Simulation summary

Formula	Space group	System	Method	Remark	Result	experiment
ReSSe	-	sheet	PBEsol	-	density of states within about 0.2 eV of the Fermi level 0.585 states/eV per atom	-
TlGaTe$_2$	R$\bar{3}$m	-	PBE	-	density of states within about 0.2 eV of the Fermi level 0.261 states/eV per atom	-
Rb2Sn2H5Br	P4/mmm	at 4 GPa	revPBE	doubtful	density of states within about 0.2 eV of the Fermi level 0.071 states/eV per atom	-
KCrH$_3$	Pm$\bar{3}$m	-	r2SCAN	doubtful	density of states within about 0.2 eV of the Fermi level 0.114 states/eV per atom; spin polarisation near the Fermi level 100 %	-
face-centered cubic Ir	-	-	PBEsol	-	density of states within about 0.2 eV of the Fermi level 0.942 states/eV per atom; mean Fermi velocity 7.737 10⁵ m/s	-
CuIn3	I4/mmm	on the lattice of AgIn3	PBEsol	-	density of states within about 0.2 eV of the Fermi level 0.449 states/eV per atom; mean Fermi velocity 12.29 10⁵ m/s	-
ZrAs	P6$_3$/mmc	wurtzite-type initial configuration	r2SCAN	-	density of states within about 0.2 eV of the Fermi level 0.678 states/eV per atom; mean Fermi velocity 4.538 10⁵ m/s	-
Sn$_2$S$_3$Te	P3m1	with the lattice vectors of Mo$_2$S$_3$Te	PBE+D3(BJ)	-	density of states within about 0.2 eV of the Fermi level 0.292 states/eV per atom	-
NbMoSe4	-	sheet	PBEsol	-	density of states within about 0.2 eV of the Fermi level 0.668 states/eV per atom	-
fcc Ti	-	-	WC	-	density of states within about 0.2 eV of the Fermi level 1.744 states/eV per atom; mean Fermi velocity 3.364 10⁵ m/s	-
Si$_7$C	P3m1	with the lattice vectors of Ge$_7$C	LDA	-	density of states within about 0.2 eV of the Fermi level 0.073 states/eV per atom	-
PdPt$_3$Si$_4$	Amm2	-	PBEsol	-	density of states within about 0.2 eV of the Fermi level 0.139 states/eV per atom	-
SiGe	Iba2	-	GFN1-xTB (tight binding)	-	density of states within about 0.2 eV of the Fermi level 0.062 states/eV per atom	-
MoAl	Cmmm	+4.5% uniaxial deformation along [100], cell otherwise fixed	PBEsol	-	density of states within about 0.2 eV of the Fermi level 0.652 states/eV per atom; uniaxial stress, positive in tension 11.32 GPa	-
WAl3	I4/mmm	-	r2SCAN	-	density of states within about 0.2 eV of the Fermi level 0.601 states/eV per atom; mean Fermi velocity 4.215 10⁵ m/s	-
RuCoAl$_2$	P4/mmm	-2.4% biaxial strain parallel to (001), zero out-of-plane strain	PBEsol	-	density of states within about 0.2 eV of the Fermi level 0.519 states/eV per atom; mean Fermi velocity 4.179 10⁵ m/s; energy relative to the unstrained cell 22.14 meV/atom; mean in-plane stress, positive in tension -12.45 GPa	-
TiGeSi	F222	-	PBE	-	density of states within about 0.2 eV of the Fermi level 0.374 states/eV per atom	-
Ca2FeNbO6	P4/mmm	-	LAK	-	density of states within about 0.2 eV of the Fermi level 0.085 states/eV per atom; spin polarisation near the Fermi level -25.47 %; largest spin moment on one atom 4.131 μB	-
Zn$_3$P$_2$	Pn$\bar{3}$m	-	PBE	-	density of states within about 0.2 eV of the Fermi level 0.131 states/eV per atom	-
AgCrTe$_2$	R3m	-	LDA	-	density of states within about 0.2 eV of the Fermi level 0.210 states/eV per atom; mean Fermi velocity 2.635 10⁵ m/s; spin polarisation near the Fermi level 62.88 %; largest spin moment on one atom 2.827 μB	-
Re$_2$SSe$_3$	P3m1	with the lattice vectors of W$_2$SSe$_3$	PBE+D3(BJ)	-	density of states within about 0.2 eV of the Fermi level 0.837 states/eV per atom	-
TiWTaC$_3$	P3m1	-	MS2	-	density of states within about 0.2 eV of the Fermi level 0.350 states/eV per atom	-
NiFe	P4/nmm	biaxially strained by +1% in the (110) plane	WC	-	density of states within about 0.2 eV of the Fermi level 0.926 states/eV per atom; mean Fermi velocity 3.037 10⁵ m/s; spin polarisation near the Fermi level -39.74 %; largest spin moment on one atom 2.534 μB	unstrained Fe0.5Ni0.5 (alloy, Fm-3m): ordered moment = 2.6 μB (for Fe, neutron diffraction and magnetometry)
NbCrN$_2$	Pmm2	-	PBE	-	density of states within about 0.2 eV of the Fermi level 0.459 states/eV per atom; mean Fermi velocity 2.686 10⁵ m/s	-
Ru$_3$Ir	Pmm2	biaxially strained by +4.5% in the (001) plane	PBE	-	density of states within about 0.2 eV of the Fermi level 0.987 states/eV per atom; energy relative to the unstrained cell 104.2 meV/atom; mean in-plane stress, positive in tension 24.43 GPa	-
HfZr$_2$C$_3$	P$\bar{3}$m1	with the lattice vectors of HfTa$_2$C$_3$	WC	-	density of states within about 0.2 eV of the Fermi level 0.139 states/eV per atom	-
Ta$_2$TiCN$_2$	Pm	-	LDA	-	density of states within about 0.2 eV of the Fermi level 0.392 states/eV per atom	-
InPGe	P6$_3$/mmc	-	PBE	doubtful: it relaxed to a cell whose proportions differ from the given one's by over 8%	density of states within about 0.2 eV of the Fermi level 0.412 states/eV per atom	-
Nb$_4$CP$_3$	Pmmm	at a pressure of 15 GPa	PW91	-	density of states within about 0.2 eV of the Fermi level 0.525 states/eV per atom	-
Ba2PbOsO6	Fm-3m	at 3 GPa	PBEsol	-	density of states within about 0.2 eV of the Fermi level 0.496 states/eV per atom; spin polarisation near the Fermi level 87.20 %; largest spin moment on one atom 0.806 μB	-
β-H$_2$CoO$_2$	-	biaxially strained by +1.6% in the (0001) plane	optB88-vdW	doubtful: the average over energy may be far from the value at the Fermi level itself, and can even change the other way	density of states within about 0.2 eV of the Fermi level 1.054 states/eV per atom	-
AgSn2	Fm-3m	-	PW91	-	density of states within about 0.2 eV of the Fermi level 0.559 states/eV per atom	-